Simulation summary

[transition-state theory on r2SCAN+rVV10 (no better than guessing on published processes)] bare W(110) versus amorphous Si3N4 with 4.3 NH2 and 4.3 NH per nm², initial uptake of SiH2I2 after the inhibitor aniline (100 Pa; a layer with a one-molecule gap in each cell wherever it stays), precursor partial pressure 10 Pa (remark: this method missed its lab check on sticking probabilities; first steps on ideal surfaces, not a film's selectivity; one patch of a glass that a learned potential made; the slab has a lower form; this approach missed its lab check on selectivity; uptake on W(110) may be too high): log10 of the uptake rate on W(110) over that on Si3N4 (250 °C) = 1.6, log10 of the uptake rate on W(110) over that on Si3N4 (400 °C) = 2.5, log10 of the uptake rate on W(110) over that on Si3N4 (550 °C) = 3.1